* K<sub>3</sub>YSi<sub>2</sub>O<sub>7</sub>(11-20) surface (P6<sub>3</sub>/mcm), on: cation: r²SCAN NH<sub>3</sub> adsorption energy (ΔE<sub>ads</sub>) at a cationic metal or metalloid center -1.26 eV
* Ga<sub>2</sub>V<sub>4</sub>O<sub>9</sub>(10-1) surface (C2/c): r²SCAN+U NH<sub>3</sub> adsorption energy (ΔE<sub>ads</sub>) at a cationic metal or metalloid center -1.40 eV
* behierite (tantalum borate), (101) face: r²SCAN NH<sub>3</sub> adsorption energy (ΔE<sub>ads</sub>) at a cationic metal or metalloid center -0.82 eV
* monoclinic aluminum niobate(001) surface: r²SCAN NH<sub>3</sub> adsorption energy (ΔE<sub>ads</sub>) at a cationic metal or metalloid center -1.04 eV
* CaFe<sub>3</sub>Ti<sub>4</sub>O<sub>12</sub>(110) surface (Im-3): r²SCAN+U NH<sub>3</sub> adsorption energy (ΔE<sub>ads</sub>) at a cationic metal or metalloid center -1.06 eV
* CaVO<sub>2</sub>(10-14) surface (R-3m): r²SCAN NH<sub>3</sub> adsorption energy (ΔE<sub>ads</sub>) at a cationic metal or metalloid center -0.77 eV
* Ba2Bi2O5 (P21/c), (100) surface: r²SCAN NH<sub>3</sub> adsorption energy (ΔE<sub>ads</sub>) at a cationic metal or metalloid center -0.48 eV
* Gd2TiO5 (Pnma), (210) surface: r²SCAN NH<sub>3</sub> adsorption energy (ΔE<sub>ads</sub>) at a cationic metal or metalloid center -1.08 eV
* Sr<sub>7</sub>Mn<sub>4</sub>O<sub>15</sub>(100) surface (P2<sub>1</sub>/c): r²SCAN+U (remark: with the NH3 split) NH<sub>3</sub> adsorption energy (ΔE<sub>ads</sub>) at a cationic metal or metalloid center -1.08 eV
* aluminum tantalate(001) surface (C2/m): r²SCAN NH<sub>3</sub> adsorption energy (ΔE<sub>ads</sub>) at a cationic metal or metalloid center -1.14 eV
* Al2Si2O7 (C2/c), (11-1) surface: r²SCAN NH<sub>3</sub> adsorption energy (ΔE<sub>ads</sub>) at a cationic metal or metalloid center -1.49 eV
* tricadmium silicate(101) surface (P4/nmm): r²SCAN NH<sub>3</sub> adsorption energy (ΔE<sub>ads</sub>) at a cationic metal or metalloid center -1.17 eV
* PbTi<sub>2</sub>O<sub>6</sub>(10-1) surface (C2/m): r²SCAN NH<sub>3</sub> adsorption energy (ΔE<sub>ads</sub>) at a cationic metal or metalloid center -1.31 eV
* Rb<sub>3</sub>FeO<sub>3</sub>(11-1) surface (C2/m): r²SCAN+U NH<sub>3</sub> adsorption energy (ΔE<sub>ads</sub>) at a cationic metal or metalloid center -0.68 eV
* scandium chromite(11-20) surface (R3c), on: cation: r²SCAN NH<sub>3</sub> adsorption energy (ΔE<sub>ads</sub>) at a cationic metal or metalloid center -1.43 eV
* Zr<sub>2</sub>TiSiO<sub>8</sub>(10-1) surface (P2): r²SCAN NH<sub>3</sub> adsorption energy (ΔE<sub>ads</sub>) at a cationic metal or metalloid center -1.59 eV
* zirconia(001) surface (P4<sub>2</sub>/nmc): r²SCAN NH<sub>3</sub> adsorption energy (ΔE<sub>ads</sub>) at a cationic metal or metalloid center -1.01 eV
* PbZrO<sub>4</sub>(111) surface (P2/c), on: cation: r²SCAN NH<sub>3</sub> adsorption energy (ΔE<sub>ads</sub>) at a cationic metal or metalloid center -1.62 eV
* Gd5Y3O12 (I212121), (111) surface: r²SCAN (remark: with the NH3 split) NH<sub>3</sub> adsorption energy (ΔE<sub>ads</sub>) at a cationic metal or metalloid center -1.29 eV
* SrNd<sub>2</sub>BeO<sub>5</sub>(210) surface (Pna2<sub>1</sub>): r²SCAN (remark: with the NH3 split) NH<sub>3</sub> adsorption energy (ΔE<sub>ads</sub>) at a cationic metal or metalloid center -1.79 eV